Calculated properties

At the DFT-r2SCAN level, a neutral Ga-on-In antisite (site 1 of 2) in ScIn4GaN6 (space group P3) (36-atom cell, from the pure elements) shows an E_f of -0.93 eV.
According to SevenNet-0 (machine-learned potential), a neutral Te interstitial in Ba2GeTe5 (space group Cm) (32-atom cell, from the pure elements) has an E_f of 0.57 eV.